At the DLPNO-CCSD(T)/CBS//B3LYP-D4 plus ωB97M-V/SMD solvation level, the reaction of H₃O⁺(aq) with the SiO₂ model cluster SiF₃-OSiH₃ that hydrolyzes the Si–O bond (no additional explicit waters, 1 M etchant, associative pathway) (remark: this method missed its lab check; with so few waters the barrier may be far off) shows a Gibbs energy barrier at 25 °C (largest rise from the reactants or any minimum reached first) of 115.1 kJ/mol and a log10 of the Eyring rate per bond in s⁻¹ (25 °C, 1 mol/L of etchant) of -7.4.
At the r2SCAN on HSE06 geometries level, a La–Hf defect pair (La(Zr)–Hf(Zr)) in baddeleyite (zirconium oxide) (charge 0, spin 1/2, about C1 symmetry, nucleus: Zr with 7 O at 2.01 to 2.35 Å, 2.12 Å from the atom with the most spin) (remark: a lower, rearranged state exists) shows a quadrupole coupling eQVzz/h of ⁹¹Zr of -43.2 MHz and a net spin on the atom (in its Voronoi cell) of -0.013 electrons.
According to harmonic transition-state theory on rev-vdW-DF2, the reaction Rh(EtCp)(cod)* → Rh(cyclo[CH2CH2CHCHCH2CHCHCH])(EtCp)* + H* on Rh(111) precovered with 7.6 O per nm² (1.57 nm² cell, cod: 1,5-cyclooctadiene) (remark: this method missed its lab check on clean surfaces' barriers; includes a transfer of charge that depends on the cell, and is probably overstated; the layer has a lower arrangement that the search missed; the layer rearranges into a higher form than its reference, and a lower one may exist; the search may have missed a lower arrangement of the layer; may be too fast, as any rise to the separated fragments isn't counted) has a log10 of the forward rate constant in s⁻¹ (200 °C) of 4.6, a log10 of the forward rate constant in s⁻¹ (300 °C) of 5.9 and a log10 of the forward rate constant in s⁻¹ (400 °C) of 6.9.
According to rev-vdW-DF2, the reaction Ru(cyclo[C(C(CH3)2)CHCHC(CH3)CHCH])(chd)* → Ru(chd)* + cyclo[C(C(CH3)2)CHCHC(CH3)CHCH]* on Ru(10-11) (chd: 1,3-cyclohexadiene) (remark: this method puts whole depositions too far uphill; an adsorbate's ring lies on the surface, and has nearly left its metal) has a reaction energy (each species adsorbed separately) of -0.41 eV.
At the G0W0@ωB97X-D3(BJ)//ωB97X-D3(BJ) level, gaseous SnCl4(NHMe2) (name: tetrachloro(dimethylamine)tin) (remark: not checked against measurements) shows a binding energy of occupied level 8 (counted from the highest, with levels of like energy grouped) of 14.5 eV, a binding energy of occupied level 9 (counted from the highest, with levels of like energy grouped) of 14.9 eV, a binding energy of occupied level 10 (counted from the highest, with levels of like energy grouped) of 15.3 eV, a binding energy of occupied level 11 (counted from the highest, with levels of like energy grouped) of 16.4 eV, a binding energy of occupied level 12 (counted from the highest, with levels of like energy grouped) of 16.6 eV and a binding energy of occupied level 13 (counted from the highest, with levels of like energy grouped) of 17.7 eV.
According to r2SCAN+rVV10, the band of the twist of SiH2 bonded to Cl and O (one mode per cell) at the reacting site after the step O-SiMe3* + SiH2Cl2 → O-SiH2Cl* + SiMe3Cl (earlier: SiMe3(NMe2) binds at O-H and loses NMe2 as HNMe2) on α-cristobalite SiO2(101) with 4.9 single silanols per nm² (1.6 nm² cell) (remark: the product may have lower forms) has a share of the named motion in the band of 59 %.
At the ωB97M-V//r2SCAN+rVV10 level, the ligand transfer F* + AlCl(CH3)2 → Cl* + AlF(CH3)2, which hands Cl to a top In atom (originally bonded to 3 O and 3 F) on fluorinated (111)-oriented slab of bixbyite In₂O₃ with 3.4 × 10¹⁴ fluorine atoms per cm² (surface area of 1.78 nm² per cell) (remark: not checked against measurements; the reagent may bind far more strongly at the surface's O) shows an adsorption energy before reaction (negative if bound) of -2.38 eV.
According to DFT-HSE06, a Ni substitutional on Al in ordered Ga₀.₈₇₅Al₀.₁₂₅As (F-43m) (chemically ordered alloy) (remark: unreliable, as a larger cell changes the relaxation energy greatly; this method missed its lab check on levels) has a relaxation energy (electron capture at charge 0) of 0.15 eV and a mean phonon energy (electron capture at charge 0) of 21 meV.
At the r2SCAN with semicore states level, an O atom (bonded to 4 In at 2.07 to 2.32 Å) in a-In-Ga-O (cation ratio In:Ga = 2:1) (sample 4, generated by quenching, no defect introduced) (remark: such values missed their lab check; a learned potential made the glass) shows a quadrupole coupling C_Q of ¹⁷O of -2.53 MHz.
According to rev-vdW-DF2, the reaction iPr-amd* → CH3CH(CH3)NC(CH3)N* + CH3CHCH3* on Al/Cu-terminated θ-CuAl2(101) (iPr-amd: N,N'-diisopropylacetamidinate) (remark: not checked against measurements) has a reaction energy (each species adsorbed separately) of -0.43 eV.
According to r2SCAN+rVV10, the band of the symmetric N-C stretch of CH3 bonded to N (one mode per cell) at the reacting site after the step SiMe3* → SiMe2* + Me* (earlier: SiMe3(NMe2) dissociates at its bond to NMe2) on pristine Ir(111) slab (in-plane cell area of 1.0 nm²) (remark: such values missed their lab check in r2SCAN+rVV10; the product may have lower forms) has a harmonic wavenumber of 917 cm-1 and a harmonic wavenumber with D in place of H of 799 cm-1.
According to RPBE, one W adatom on strained Cu(111) (εxx = εyy = +1.5%) (remark: the same calculation in r2SCAN+rVV10 missed its lab check on metal adatoms) has an adsorption energy from the free atom (negative if bound) of -2.624 eV.